Computed values

Crystal & System & Theory & Remark & Result \\
\hline
a-HfO2 with a surface OH coverage of 6.7 per nm² & reaction O-H* + ZrCp(NMe2)3 → O-Zr(C5H5)(NMe2)2* + HNMe2 (ZrCp(NMe2)3 = (cyclopentadienyl)tris(dimethylamido)zirconium) at a full inhibitor layer of (dimethylamino)trimethylsilane (bound by SiMe3(NMe2) + H* → SiC3H9* + C2H7N; 2.5 per nm²), less one molecule per cell,, surface cell area 1.19 nm² & HSE06-D3(BJ)//r2SCAN+rVV10 & not checked against measurements; one patch of a glass that a learned potential made & reaction energy (from the separated reactants to the adsorbed products) -1.28 eV \\
clean W(110) surface & reaction [C7H5O2]* + MoCl5 → Cl* + [C7H5O2]MoCl4* at a full inhibitor layer of benzoic acid (bound by PhCOOH → C7H5O2* + ½ H2; 2.0 per nm²), surface cell area 1.48 nm² & rev-vdW-DF2//r2SCAN+rVV10 & not checked against measurements & reaction energy (from the separated reactants to the adsorbed products) -1.38 eV \\
clean Cu(111) surface & reaction Hf(NMe2)4 → Hf(NMe2)3* + NMe2* (Hf(NMe2)4 = tetrakis(dimethylamido)hafnium) at a full inhibitor layer of isopropanol (bound by iPrOH → C3H7O* + ½ H2; 3.4 per nm²), less one molecule per cell,, surface cell area 1.48 nm² & optB88-vdW//r2SCAN+rVV10 & not checked against measurements; the inhibitors move aside, over an unknown barrier & reaction energy (from the separated reactants to the adsorbed products) 0.29 eV \\
amorphous MoO3 slab with a surface OH density of 4.1 per nm², modeling the native oxide on molybdenum & reaction Hf(NMe2)4 → Hf(NMe2)3* + NMe2* (Hf(NMe2)4 = tetrakis(dimethylamido)hafnium) at a full inhibitor layer of bis(dimethylamino)dimethylsilane (bound by SiMe2(NMe2)2 + H* → SiC4H12N* + C2H7N; 2.0 per nm²), less one molecule per cell,, surface cell area 1.46 nm² & optB88-vdW//r2SCAN+rVV10 & not checked against measurements; in the adsorbed product the ligand only bridges to the surface; one patch of a glass that a learned potential made & reaction energy (from the separated reactants to the adsorbed products) -1.88 eV \\
Si(100)-(2×1) with two H per dimer, one on each dimer atom & reaction Hf(OiPr)4 → HfC12H28O4(H)* (in which the surface's Si-H bond parts, with what it took from the surface in brackets; Hf(OiPr)4 = tetraisopropoxohafnium), surface cell area 2.36 nm² & HSE06-D3(BJ)//r2SCAN+rVV10 & not checked against measurements; other bonds change too & reaction energy (from the separated reactants to the adsorbed products) -0.64 eV \\
clean Ru(0001) surface & reaction HfCp2Me2 → C12H15Hf* + H* (by C-H scission; HfCp2Me2 = bis(cyclopentadienyl)dimethylhafnium) at a full inhibitor layer of (dimethylamino)trimethylsilane (bound by SiMe3(NMe2) → SiC5H14N* + ½ H2; 1.9 per nm²), less one molecule per cell,, surface cell area 1.57 nm² & optB88-vdW//r2SCAN+rVV10 & not checked against measurements; no path to this product was searched; the inhibitors move aside, over an unknown barrier & reaction energy (from the separated reactants to the adsorbed products) -1.83 eV \\
clean Mo(110) surface & reaction [O]* + MoOF4 → F* + [O]MoOF3* at a full inhibitor layer of acetic acid (bound by AcOH → C2H3O* + O* + ½ H2; 3.9 per nm²), surface cell area 1.54 nm² & r2SCAN+rVV10 & not checked against measurements; what leaves is a radical & reaction energy (from the separated reactants to the separated products) 3.74 eV \\
a-SiO2 with a surface OH coverage of 4.1 per nm² & reaction [C7H5O2]* + MoO2Cl2 → Cl* + [C7H5O2]MoO2Cl at a full inhibitor layer of benzoic acid (bound by PhCOOH + OH* → C7H5O2* + H2O; 3.4 per nm²), surface cell area 1.45 nm² & optB88-vdW//r2SCAN+rVV10 & not checked against measurements; one patch of a glass that a learned potential made; the slab has a lower form & reaction energy (from the separated reactants to the separated products) 0.91 eV \\
OH-covered wurtzite CoO(0001) (5.7 bridging OH/nm²) as a model for the native oxide on Co & reaction O-H* + MoO2Cl2 → O-MoO2Cl* + HCl at a full inhibitor layer of 3-hexyne (bound by hexyne + H* → C6H11*; 2.8 per nm²), less one molecule per cell,, surface cell area 1.40 nm² & r2SCAN+rVV10 & not checked against measurements; other bonds change too & reaction energy (from the separated reactants to the adsorbed products) -1.80 eV; reaction energy (from the separated reactants to the separated products) -1.69 eV \\
clean TiN (100) facet & reaction C8H11O2Si* + H2 → C8H12O2Si + H* at a full inhibitor layer of trimethoxy(phenyl)silane (bound by SiPh(OMe)3 → SiC8H11O2* + CH3O*; 1.1 per nm²), surface cell area 1.78 nm² & RPBE//r2SCAN+rVV10 & r2SCAN+rVV10 missed its lab check on layers' densities and losses; other bonds change too & reaction energy (from the separated reactants to the separated products) -0.02 eV \\
Si0.5Ge0.5(100):OH,H with OH on Si and H on Ge in each dimer, alternating sides along the row & reaction O-H* + MoCl5 → O-MoCl4* + HCl, surface cell area 1.22 nm² & rev-vdW-DF2//r2SCAN+rVV10 & not checked against measurements; one random arrangement of the alloy & reaction energy (from the separated reactants to the adsorbed products) -1.13 eV; reaction energy (from the separated reactants to the separated products) -0.83 eV; desorption energy of the gaseous product 0.31 eV \\
amorphous Si3N4, surface groups: 4.3 NH2/nm² + 4.3 NH/nm² & reaction Ru(tmm)(CO)3 → Ru(tmm)(CO)2* + CO (Ru(tmm)(CO)3 = tricarbonyl(trimethylenemethane)ruthenium) at a full inhibitor layer of pinacolborane (bound by HBpin + H* → BC6H12O2* + H2; 1.7 per nm²), less one molecule per cell,, surface cell area 1.16 nm² & HSE06-D3(BJ)//r2SCAN+rVV10 & not checked against measurements; its edge-sharing tetrahedra may be unusually reactive; one patch of a glass that a learned potential made; the slab has a lower form & reaction energy (from the separated reactants to the adsorbed products) -0.13 eV; reaction energy (from the separated reactants to the separated products) 0.25 eV \\